At the r²SCAN+U level, O4 Tc1 V1 [I4$_1$md] shows a spin polarisation of a current along its best direction of 0.0 %, a largest altermagnetic splitting of 0.00 eV, a mean altermagnetic splitting of 0.000 eV and a lead of the best altermagnetic order over the best other of -2.0 meV per magnetic atom.

At the DFT (r2SCAN) level, LaRhTe [P3m1] shows a formation energy of -1.27 eV per atom.